{"compound": "amorphous InGaZnO4 with a low mass density of 5.53 g cm⁻³", "system": "In atom (bonded to 4 O and 1 H; to 5 O without the defect; 2.13 Å from the defect) at an O vacancy holding two H (charge +2; as one H on metal and a hydroxyl; the missing O was bonded to 2 In and 2 Zn; nearest metals In at 1.9 Å, In at 2.1 Å, Zn at 2.4 Å, Zn at 3.1 Å and Ga at 3.6 Å)", "method": "r2SCAN", "remark": "such values missed their lab check, which had only other elements; a learned potential made the glass", "quadrupole coupling C_Q of ¹¹⁵In [MHz]": -211, "field-gradient asymmetry η": 0.83}
{"compound": "AlMeCl2 adsorbed on α-cristobalite SiO2(101) with 4.9 single silanols per nm²", "system": "associative (non-dissociative) adsorption at 0.61 nm⁻²", "method": "ωB97M-V//r2SCAN+rVV10", "remark": "the same calculation in r2SCAN+rVV10 missed its lab check; counts from the monomer, though the vapour can be largely dimers", "adsorption energy (negative if bound) [eV]": -1.58}